First-principles data

compound & symmetry & case & theory & computed largest gap near E$_F$ [eV] & computed HOMO-LUMO gap [eV] \\
\hline
SrClBr & #129 & neutral $\mathrm{V_{Cl}}$ defect, 24-atom cell & evGW0@r2SCAN & 3.366 & 2.210 \\